Calculated properties

* Ba3Zr2O7 [I4/mmm, No. 139]: r2SCAN specific heat at constant volume at 298 K 0.360 J g⁻¹ K⁻¹
* Pb(N3)Cl [P2_1/m, No. 11]: r2SCAN specific heat at constant volume at 298 K 0.337 J g⁻¹ K⁻¹
* Bi7O5F11 [C2, No. 5]: r2SCAN specific heat at constant volume at 298 K 0.289 J g⁻¹ K⁻¹
* ZrSe2 [R-3m]: r²SCAN+rVV10 specific heat at constant volume at 298 K 0.286 J g⁻¹ K⁻¹
* ordered GeSe0.5S0.5 [P2_1/m, No. 11]: r²SCAN+rVV10 specific heat at constant volume at 298 K 0.367 J g⁻¹ K⁻¹
* Cu2BeSiSe4 [I-42m]: r2SCAN specific heat at constant volume at 298 K 0.374 J g⁻¹ K⁻¹
* K6CuSi2O8 [P-1, No. 2]: r2SCAN specific heat at constant volume at 298 K 0.692 J g⁻¹ K⁻¹
* olivine MgFeSiO4: r²SCAN+U specific heat at constant volume at 298 K 0.707 J g⁻¹ K⁻¹
* AuF2 [Cmce, No. 64]: r²SCAN+rVV10 specific heat at constant volume at 298 K 0.286 J g⁻¹ K⁻¹
* SrCo2(AsO4)2 [R-3, No. 148]: r²SCAN+U specific heat at constant volume at 298 K 0.505 J g⁻¹ K⁻¹
* Sc2TiO5 [Cmcm]: r2SCAN specific heat at constant volume at 298 K 0.683 J g⁻¹ K⁻¹
* AgMgPO4 [I-4]: r2SCAN specific heat at constant volume at 298 K 0.531 J g⁻¹ K⁻¹
* NaErO2 [R-3m, No. 166]: r2SCAN specific heat at constant volume at 298 K 0.378 J g⁻¹ K⁻¹
* K2CrOF5 [Cmcm]: r²SCAN+U specific heat at constant volume at 298 K 0.778 J g⁻¹ K⁻¹
* Zn2InCr3S8 [R-3m]: r2SCAN specific heat at constant volume at 298 K 0.472 J g⁻¹ K⁻¹
* In3O2F5 [Pnma, No. 62]: r2SCAN specific heat at constant volume at 298 K 0.440 J g⁻¹ K⁻¹